Computed values

formula  symmetry  system  theory  remark  result
monoclinic Na$_{3}$Cd$_{2}$SbO$_{6}$  No. 12  -  r²SCAN  -  rms displacement at 298 K (Sb, a) 0.059 Å; rms displacement at 298 K (Sb, b) 0.059 Å; rms displacement at 298 K (Sb, c) 0.070 Å; rms displacement at 298 K (O, a) 0.080 Å; rms displacement at 298 K (O, b) 0.079 Å; rms displacement at 298 K (O, c) 0.084 Å
BaSrZrS4  I4mm  -  r2SCAN+rVV10  has imaginary modes; without LO-TO splitting  top optical phonon 383 cm⁻¹
hexagonal KZnSb  No. 194  -  r2SCAN+rVV10  -  mean phonon frequency (K) 107 cm-1; mean phonon frequency (Zn) 137 cm-1; mean phonon frequency (Sb) 107 cm-1
monoclinic calcium peroxide  No. 15  -  r²SCAN  -  calculated least direct gap 4.22 eV
NbCoSi  Pnma  holes  r2SCAN + spin-orbit coupling  The undoped crystal's own electrons and holes change the coefficient by 10 μV/K or more up to 10²¹ per cm³ at 300 K, up to 10²¹ at 600 K and up to 10²¹ at 900 K, and the second set's often at heavier doping and lower temperature too. Those values, of which some even have their sign reversed, hang on the overlap, and on giving electrons and holes the same relaxation time  Seebeck coefficient at 600 K (doping 1e+18 per cm³) 3 μV/K; Seebeck coefficient at 600 K (doping 1e+19 per cm³) 3 μV/K; Seebeck coefficient at 600 K (doping 1e+20 per cm³) 3 μV/K; Seebeck coefficient at 600 K (doping 1e+21 per cm³) 9 μV/K
Fe2P-type Pt2Ge  P-62m  holes  HSE06 + spin-orbit coupling  -  highest power factor over relaxation time (300 K) 0.21 ×10¹⁰ W/(m K² s); highest power factor over relaxation time (600 K) 0.96 ×10¹⁰ W/(m K² s); highest power factor over relaxation time (900 K) 2.3 ×10¹⁰ W/(m K² s)
CdZn3Se4  P-4m2  -  r2SCAN + spin-orbit coupling  -  undoped conductivity over relaxation time (900 K) 0.00050 ×10¹⁸ per Ω m s
tetragonal HfNiCuSi$_{2}$  No. 119  -  r²SCAN  -  phonon energy below which half of the resistivity at 77 K lies 14 meV
tetragonal CaZnSbF  No. 129  -  r²SCAN  -  mean phonon frequency (Ca) 159 cm-1; mean phonon frequency (Zn) 123 cm-1; mean phonon frequency (Sb) 111 cm-1; mean phonon frequency (F) 231 cm-1
triclinic Y$_{2}$V$_{2}$O$_{7}$  No. 2  -  r2SCAN+U  -  mean phonon frequency (Y) 185 cm-1; mean phonon frequency (V) 365 cm-1; mean phonon frequency (O) 412 cm-1
monoclinic samarium tantalate  No. 13  -  r²SCAN  -  vibrational free energy (50 K) 66 meV/atom; vibrational free energy (100 K) 65 meV/atom; vibrational free energy (200 K) 55 meV/atom; vibrational free energy (298 K) 38 meV/atom; vibrational free energy (600 K) -50 meV/atom; vibrational free energy (1000 K) -223 meV/atom
chalcopyrite silver aluminum sulfide  No. 122  -  r²SCAN  without LO-TO splitting  top optical phonon 441 cm⁻¹
tetragonal HfCo$_{2}$Si$_{2}$  No. 139  -  PBEsol + spin-orbit coupling  -  plasma energy 4.4 eV; root mean square Fermi speed 0.47 ×10⁶ m/s; coupling weighted logarithmic mean phonon energy 21 meV; coupling weighted root mean square phonon energy 30 meV; lambda times mean square phonon energy 190 meV²; phonon energy below which half of lambda lies 19 meV
tetragonal Cu$_{4}$TiSe$_{4}$  No. 121  -  r²SCAN  -  highest polar longitudinal frequency 339 cm-1
orthorhombic ScInS$_{3}$  No. 36  at 600 K  r2SCAN+rVV10  -  lattice thermal conductivity (a) 3.7 W/(m K); lattice thermal conductivity (b) 0.73 W/(m K); lattice thermal conductivity (c) 2.7 W/(m K)
triclinic DyCuW$_{2}$O$_{8}$  No. 2  -  r²SCAN  -  electronic permittivity 5.10; ionic permittivity 12.5; refractive index 2.26; birefringence 0.351; reflectance below the gap 0.149; electronic polarisability 21.2 Å³ per formula unit